Calculated properties

Crystal & System & Method & Remark & Result \\
\hline
amorphous InGaZnO₄ cooled from the melt at 3 K/ps & O atom (bonded to 1 In, 1 Ga and 1 Zn; 2.39 Å from the defect) at an O vacancy holding one H (charge -1; as H on metal; the missing O was bonded to 2 Ga and 2 Zn; nearest metals Zn at 1.3 Å, Zn at 1.6 Å, Ga at 2.3 Å, In at 2.8 Å and Ga at 3.2 Å) & r2SCAN & such values missed their lab check; a learned potential made the glass; it may ionize in a larger cell; metals trap two of the electrons, and in HSE06 such forms are almost never as stable as charge +1 & ¹⁷O quadrupolar coupling constant C_Q -3.85 MHz; electric-field-gradient (EFG) asymmetry η 0.30 \\
amorphous indium gallium zinc oxide with an atomic ratio of In:Ga:Zn = 4:2:3 & O atom (bonded to 2 In and 2 Zn; 2.58 Å from the defect) at an O vacancy holding two H (charge 0; as two H on metals; the missing O was bonded to 3 In; nearest metals In at 1.9 Å, In at 2.2 Å, In at 2.3 Å, Zn at 2.9 Å and Zn at 3.2 Å) & LAK on r2SCAN geometries & such values missed their lab check; a learned potential made the glass & ¹⁷O quadrupolar coupling constant C_Q 1.91 MHz \\
amorphous indium gallium zinc oxide with an atomic ratio of In:Ga:Zn = 10:1:1 & O atom (bonded to 4 In at 2.07 to 2.41 Å), pristine, quenched model 4 & r2SCAN & such values missed their lab check; a learned potential made the glass & ¹⁷O quadrupolar coupling constant C_Q -1.55 MHz; electric-field-gradient (EFG) asymmetry η 0.85 \\
amorphous In-Ga-Zn oxide (In:Ga:Zn = 2:2:1) & O atom (bonded to 2 In and 1 Ga at 1.89 to 2.12 Å), defect-free, quenched sample 6 & LAK on r2SCAN geometries & such values missed their lab check; a learned potential made the glass & ¹⁷O quadrupolar coupling constant C_Q 5.24 MHz \\
amorphous Ga2O3 & O atom (bonded to 3 Ga; 3.75 Å from the defect) at interstitial H (charge -1; as H on metal; nearest metals Ga at 1.6 Å, Ga at 2.1 Å, Ga at 2.8 Å, Ga at 2.8 Å and Ga at 3.5 Å) & LAK on r2SCAN geometries & such values missed their lab check; a learned potential made the glass; usually not the lowest form at this charge & ¹⁷O quadrupolar coupling constant C_Q 5.47 MHz \\
amorphous indium gallium zinc oxide with an atomic ratio of In:Ga:Zn = 3:1:2 & O atom (bonded to 1 In, 1 Ga and 1 Zn at 1.85 to 2.06 Å), pristine, quenched model 3 & r2SCAN with semicore states & such values missed their lab check; a learned potential made the glass & ¹⁷O quadrupolar coupling constant C_Q 5.16 MHz \\
amorphous indium gallium zinc oxide with an atomic ratio of In:Ga:Zn = 1:3:6 & O atom (bonded to 1 In, 1 Ga and 2 Zn; 3.12 Å from the defect) at an O vacancy holding one H (charge +1; as H on metal; the missing O was bonded to 1 In and 2 Zn; nearest metals Zn at 1.9 Å, In at 2.1 Å, Zn at 2.4 Å, Zn at 3.0 Å and Zn at 3.0 Å) & r2SCAN & such values missed their lab check; a learned potential made the glass & ¹⁷O quadrupolar coupling constant C_Q -2.32 MHz; electric-field-gradient (EFG) asymmetry η 0.59 \\
amorphous indium gallium zinc oxide with an atomic ratio of In:Ga:Zn = 1:2:1 & O atom (bonded to 1 In and 2 Ga; 3.68 Å from the defect) at an O vacancy holding one H (charge -1; as H on metal; the missing O was bonded to 3 Ga; nearest metals Ga at 1.4 Å, Zn at 2.0 Å, Ga at 2.3 Å, Zn at 3.0 Å and Ga at 3.2 Å) & HSE06 on r2SCAN geometries & such values missed their lab check; a learned potential made the glass; metals trap two of the electrons, and in HSE06 such forms are almost never as stable as charge +1 & ¹⁷O quadrupolar coupling constant C_Q 5.86 MHz \\
amorphous indium gallium zinc oxide with an atomic ratio of In:Ga:Zn = 5:1:3 & O atom (bonded to 3 In and 1 Zn; 2.78 Å from the defect) at an O vacancy holding one H (charge +1; as H on metal; the missing O was bonded to 3 In and 1 Zn; nearest metals In at 2.0 Å, In at 2.4 Å, In at 2.5 Å, Zn at 2.9 Å and In at 3.4 Å) & r2SCAN & such values missed their lab check; a learned potential made the glass; the structure isn't a minimum in HSE06 & ¹⁷O quadrupolar coupling constant C_Q 3.40 MHz; electric-field-gradient (EFG) asymmetry η 0.34 \\
a-In-Ga-O (cation ratio In:Ga = 3:1) & O atom (bonded to 4 In at 2.10 to 2.24 Å), pristine, quenched model 4 & LAK on r2SCAN geometries & such values missed their lab check; a learned potential made the glass & ¹⁷O quadrupolar coupling constant C_Q -1.80 MHz \\
amorphous indium gallium zinc oxide with an atomic ratio of In:Ga:Zn = 1:1:2 & O atom (bonded to 1 In, 1 Ga and 2 Zn; 3.59 Å from the defect) at an O vacancy holding one H (charge -1; as H on metal; the missing O was bonded to 1 In and 2 Zn; nearest metals Zn at 1.9 Å, Zn at 2.3 Å, Zn at 2.9 Å, In at 2.9 Å and Zn at 3.3 Å) & LAK on r2SCAN geometries & such values missed their lab check; a learned potential made the glass; it may ionize in a larger cell; metals trap two of the electrons, and in HSE06 such forms are almost never as stable as charge +1; includes a lasting rearrangement of the glass & ¹⁷O quadrupolar coupling constant C_Q -2.75 MHz \\
a-In-Zn-O (cation ratio In:Zn = 1:1) & O atom (bonded to 3 In and 1 Zn; 2.71 Å from the defect) at an O vacancy holding one H (charge +1; as H on metal; the missing O was bonded to 3 In and 1 Zn; nearest metals In at 2.0 Å, In at 2.3 Å, In at 2.5 Å, Zn at 2.6 Å and Zn at 2.6 Å) & HSE06 on r2SCAN geometries & such values missed their lab check; a learned potential made the glass & ¹⁷O quadrupolar coupling constant C_Q 3.31 MHz \\
amorphous In-Ga-Zn oxide (In:Ga:Zn = 2:1:2) & O atom (bonded to 2 In and 2 Ga; 3.18 Å from the defect) at interstitial H (charge -1; as a hydroxyl; nearest metals Zn at 2.4 Å, Ga at 2.5 Å, Ga at 2.6 Å, In at 2.8 Å and Ga at 2.8 Å) & HSE06 on r2SCAN geometries & such values missed their lab check; a learned potential made the glass; the structure isn't a minimum in HSE06; it may ionize in a larger cell; metals trap two of the electrons, and in HSE06 such forms are almost never as stable as charge +1; includes a lasting rearrangement of the glass & ¹⁷O quadrupolar coupling constant C_Q -2.38 MHz \\